Computed values

crystal	symmetry	system	method	remark	result
C3S8	P-1	-	r2SCAN+D3(BJ)	-	hole mass (harmonic mean over directions) 1.403 m_e
C26H18N4Ni	Cmc2_1	P = 3 GPa	r²SCAN	-	hole mass (harmonic mean over directions) 2.291 m_e
silicon dioxide (SiO2)	P2_12_12_1	-	r²SCAN	-	hole mass (harmonic mean over directions) 1.866 m_e
SrCa3Po4	Pm-3m	-	GGA-PBEsol	-	hole mass (harmonic mean over directions) 0.214 m_e; shear modulus (Hill average) 20.85 GPa; Young's modulus (Hill average) 52.15 GPa; elastic constant C11 81.39 GPa; elastic constant C12 11.56 GPa
La2FeRhO6	R-3	-	GGA-PBEsol	doubtful	hole mass (harmonic mean over directions) 0.986 m_e
BaSr2CaS4	Cmmm	-2% biaxial strain in the (001) plane	r²SCAN	-	hole mass (harmonic mean over directions) 0.573 m_e; energy relative to the unstrained cell 7.723 meV/atom; mean in-plane stress, positive in tension -2.226 GPa
LiHfIrSn	F-43m	-	GGA-PBEsol	-	hole mass (harmonic mean over directions) 0.634 m_e; shear modulus (Hill average) 82.04 GPa; Young's modulus (Hill average) 209.9 GPa; elastic constant C11 228.1 GPa; elastic constant C12 123.8 GPa
ordered MgTe0.2Se0.8	Immm	+2% (100) biaxial strain	vdW-DF	-	hole mass (harmonic mean over directions) 0.380 m_e
sulphuryl chloride (SO2Cl2)	Fdd2	P = 1 GPa	r2SCAN+rVV10	doubtful	hole mass (harmonic mean over directions) 5.876 m_e
Bi2Si3O9	P6_3/m	+0.75% (10-10) biaxial strain	GGA-PBEsol	-	hole mass (harmonic mean over directions) 2.090 m_e; energy relative to the unstrained cell 0.411 meV/atom; mean in-plane stress, positive in tension 0.923 GPa
RbMg4Bi3	P4/mmm	-	LDA	-	hole mass (harmonic mean over directions) 0.095 m_e
KLiCdS2	C2/m	-	GGA-PBEsol	-	hole mass (harmonic mean over directions) 0.767 m_e; shear modulus (Hill average) 8.41 GPa; Young's modulus (Hill average) 23.06 GPa; Poisson's ratio (Hill average) 0.372; longitudinal speed of sound in a polycrystal 3.667 km/s